Hf4N4W in I4/m, under biaxial strain of +1.2% in the (100) plane
functional: OFR2
density of electronic states g(E) within roughly 0.2 eV on either side of the Fermi level: 0.172 states/eV per atom

F6GaK2Li in Fm-3m, at p = 7.5 GPa
functional: DFT-PBEsol
remark: doubtful
hole conductivity effective mass (directional harmonic mean): 2.286 m0

AgCoCu3 in R3m, under biaxial strain of -2% in the (0001) plane
functional: DFT-r2SCAN
mean atomic volume: 12.4 A^3/atom

Ni2O6ScTa in R3
functional: CHGNet 0.3.0 (machine-learned potential)
C44: 55.56 GPa
Poisson's ratio νH in the Hill approximation: 0.327
longitudinal wave speed cL in a polycrystal: 5.596 km/s
polycrystalline shear wave velocity: 2.838 km/s
Debye temperature (elastic): 424.0 K

PtSe4W in C2/m
functional: rev-vdW-DF2
calculated Eg: 0.00 eV

Fe2MnSi3 in Cmmm
functional: HSE12s
calculated Eg: 0.00 eV

CdCu2Y2 in Immm
functional: DFT-r2SCAN
remark: doubtful: it includes the strain energy of another functional's geometry
ΔEf: -0.29 eV atom⁻¹

Pt2SSe5Sn in P3m1
functional: rev-vdW-DF2
density of electronic states g(E) within roughly 0.2 eV on either side of the Fermi level: 0.160 states/eV per atom

Tl2Ga2S3Te in Pm
functional: DFT (LDA)
remark: doubtful: it relaxed to a cell whose proportions differ from the given one's by over 8%
ΔEf: -0.36 eV atom⁻¹

Lu6Bi2O in Fm-3m
functional: AM05
density of electronic states g(E) within roughly 0.2 eV on either side of the Fermi level: 1.115 states/eV per atom

CdPd8 in I4/mmm
functional: GFN1-xTB (tight binding)
C44: 34.15 GPa
Poisson's ratio νH in the Hill approximation: 0.415
longitudinal wave speed cL in a polycrystal: 3.656 km/s
polycrystalline shear wave velocity: 1.393 km/s
Debye temperature (elastic): 186.8 K

Fe2Np in Fd-3m
functional: DFT-PBEsol
ΔEf: 0.08 eV atom⁻¹